{"formula": "thermal ALD of TiSi on Si-terminated TiSi(210) (axes b < c < a) from Ti(N(CH3)2)3Cp, then SiHCl3, then H2", "case": "doses: 10 Pa for 2 s then 100 Pa for 10 s then 100 Pa for 10 s, with 5 s purges", "xc": "a mean-field microkinetic model on optB88-vdW//rev-vdW-DF2 (worse than guessing on published processes)", "remark": "this model missed its lab check; the model has no sink for the precursor's carbon, so any that stays limits growth; some by-products' volatility is assumed; etching, with solid C favoured; that may be false, as this functional puts deposition too far uphill; the amount may depend on the film's assumed reach; etching may be this functional's error", "net Si growth per cycle (400 °C) [atoms/nm²]": -7.5, "net Ti growth per cycle (400 °C) [atoms/nm²]": -7.5}
{"formula": "thermal ALD of TiSi2 on Si-terminated C49-TiSi2(021) (axes a < c < b) from TiCpCl3, then SiH3CH3", "case": "doses: 10 Pa for 2 s then 100 Pa for 10 s, with 5 s purges", "xc": "a mean-field microkinetic model on optB88-vdW//rev-vdW-DF2 (worse than guessing on published processes)", "remark": "this model missed its lab check; the model has no sink for the precursor's carbon, so any that stays limits growth; no growth of TiSi2, with solid SiC favoured; that may be false, as this functional puts deposition too far uphill", "net Si growth per cycle (100 °C) [atoms/nm²]": 0.00, "net Ti growth per cycle (100 °C) [atoms/nm²]": 0.00, "net Si growth per cycle (200 °C) [atoms/nm²]": 0.00, "net Ti growth per cycle (200 °C) [atoms/nm²]": 0.00, "net Si growth per cycle (300 °C) [atoms/nm²]": 0.00, "net Ti growth per cycle (300 °C) [atoms/nm²]": 0.00}
{"formula": "Ti(C₆H₆)₂/Si₂H₆ thermal ALD of Ti₅Si₃ (Ti(C₆H₆)₂ dosed first) on Si/Ti-terminated Ti₅Si₃(0001)", "case": "doses: 10 Pa for 2 s then 100 Pa for 10 s, with 5 s purges", "xc": "a mean-field microkinetic model on RPBE//rev-vdW-DF2 (worse than guessing on published processes)", "remark": "this model missed its lab check; growth from the precursor alone may be false; the model has no sink for the precursor's carbon, so any that stays limits growth; no growth of Ti5Si3; that may be false, as this functional puts deposition too far uphill", "net Si growth per cycle (100 °C) [atoms/nm²]": 0.00, "net Ti growth per cycle (100 °C) [atoms/nm²]": 0.00, "net Si growth per cycle (200 °C) [atoms/nm²]": 0.00, "net Ti growth per cycle (200 °C) [atoms/nm²]": 0.00, "net Si growth per cycle (300 °C) [atoms/nm²]": 0.00, "net Ti growth per cycle (300 °C) [atoms/nm²]": 0.00}